DFT results

| Compound | Symmetry | System | Method | E_vac − E_CBM [eV] |
|---|---|---|---|---|
| KH₂PO₄ | Fdd2 | (010)-oriented surface, outermost layer H, subsurface O and O, from the bulk band edges | HSE06 | 0.35 |
| barium hafnium oxide (Ba₂Hf₃O₈) | C2/m | (110)-oriented surface, outermost layer O, subsurface O and Ba, from the bulk band edges | HSE06 | 0.50 |
| titanium manganese iridium germanide (TiMnIrGe) | F4̄3m | (100)-oriented surface, outermost layer a half layer of MnIr, subsurface TiGe, from the bulk band edges | HSE06 | 2.41 |
| La2CF2 | P-3m1 | (0001) surface, ending in F over La, from the bulk band edges | HSE06 | 2.26 |
| chalcopyrite InGaAs₂ | - | (101)-oriented surface, outermost layer a half layer of As, subsurface In, from the bulk band edges | HSE06 | 4.09 |
| copper gallium aluminum telluride (Cu₂GaAlTe₄) | I4̄ | (101)-oriented surface, outermost layer Te, subsurface Al, from the bulk band edges | HSE06 | 3.71 |
| C₂₂H₁₈CuN₁₀O₁₄S₄ | P1̄ | (11̄0)-oriented surface, outermost layer O, subsurface a half layer of O₂N₂H₂, H, C₂O and N, from the bulk band edges | HSE06 | 4.06 |
| C16H12CdCl2N4O2 | C2/c | (100) surface, ending in Cl over Cd, from the bulk band edges | HSE06 | 4.07 |